DFT results

Task: estimate the DFT (r2SCAN) result for the Ti2ZrO6 (0 1 0) surface (P1) (remark: with the H2O split).
Answer: energy of adsorption of H2O at a metal or metalloid ion site -1.88 eV

Q: What does r2SCAN+U give for the V4SrO8 (0 0 1) surface (C2/m)?
A: The energy of adsorption of H2O at a metal or metalloid ion site is -1.42 eV, the energy of adsorption of NH3 at a metal or metalloid ion site is -1.12 eV and the relative energy of adsorption ΔE_ad(H2O) − ΔE_ad(NH3) at a surface metal or metalloid ion is -0.30 eV.

Task: estimate the r2SCAN+U result for the (110) surface of Fe3CrV4O16 (C2).
Answer: energy of adsorption of H2O at a metal or metalloid ion site -1.03 eV, energy of adsorption of CO at a metal or metalloid ion site -0.67 eV and relative energy of adsorption ΔE_ad(CO) − ΔE_ad(H2O) at a surface metal or metalloid ion 0.36 eV

Task: estimate the DFT (r2SCAN) result for the AgCaAsO4 (2 0 1) surface (Pnma) (on: cation).
Answer: energy of adsorption of H2O at a metal or metalloid ion site -1.04 eV, energy of adsorption of NH3 at a metal or metalloid ion site -0.98 eV and relative energy of adsorption ΔE_ad(H2O) − ΔE_ad(NH3) at a surface metal or metalloid ion -0.06 eV

Task: estimate the r2SCAN+U result for the (010) surface of ZrV3O9 (P-1) (on: cation).
Answer: energy of adsorption of H2O at a metal or metalloid ion site -1.28 eV, energy of adsorption of NH3 at a metal or metalloid ion site -1.42 eV and relative energy of adsorption ΔE_ad(H2O) − ΔE_ad(NH3) at a surface metal or metalloid ion 0.15 eV

Task: estimate the DFT (r2SCAN) result for the Ti4CaSr3O12 (0 1 0) surface (Pm) (on: cation) (remark: with the H2O split).
Answer: energy of adsorption of H2O at a metal or metalloid ion site -1.44 eV and relative energy of adsorption ΔE_ad(H2O) − ΔE_ad(NH3) at a surface metal or metalloid ion -0.40 eV

Q: What does DFT (r2SCAN) give for the NpSm6O12 (0001) surface (R-3) (remark: with the H2O split)?
A: The energy of adsorption of H2O at a metal or metalloid ion site is -1.61 eV and the relative energy of adsorption ΔE_ad(H2O) − ΔE_ad(NH3) at a surface metal or metalloid ion is -0.87 eV.

Q: What does r2SCAN+U give for the (121) surface of HoVO3 (Pnma) (remark: with the H2O split)?
A: The energy of adsorption of H2O at a metal or metalloid ion site is -1.83 eV and the relative energy of adsorption ΔE_ad(H2O) − ΔE_ad(NH3) at a surface metal or metalloid ion is -0.45 eV.

Q: What does r2SCAN+U give for the Ti3FeKO8 (2 0 -1) surface (Cm)?
A: The energy of adsorption of H2O at a metal or metalloid ion site is -0.84 eV, the energy of adsorption of NH3 at a metal or metalloid ion site is -0.55 eV and the relative energy of adsorption ΔE_ad(H2O) − ΔE_ad(NH3) at a surface metal or metalloid ion is -0.29 eV.

Task: estimate the DFT (r2SCAN) result for the (001) surface of Ba2B2O5 (P21/c).
Answer: energy of adsorption of H2O at a metal or metalloid ion site -0.87 eV, energy of adsorption of NH3 at a metal or metalloid ion site -0.59 eV and relative energy of adsorption ΔE_ad(H2O) − ΔE_ad(NH3) at a surface metal or metalloid ion -0.28 eV

Q: What does DFT (r2SCAN) give for the RuBaO4 (0 0 1) surface (P21/c)?
A: The energy of adsorption of H2O at a metal or metalloid ion site is -0.69 eV, the energy of adsorption of CO at a metal or metalloid ion site is -0.20 eV and the relative energy of adsorption ΔE_ad(CO) − ΔE_ad(H2O) at a surface metal or metalloid ion is 0.49 eV.

Q: What does DFT (r2SCAN) give for the BaGeTeO6 (0001) surface (P312) (on: cation)?
A: The energy of adsorption of H2O at a metal or metalloid ion site is -1.12 eV, the energy of adsorption of NH3 at a metal or metalloid ion site is -0.86 eV and the relative energy of adsorption ΔE_ad(H2O) − ΔE_ad(NH3) at a surface metal or metalloid ion is -0.26 eV.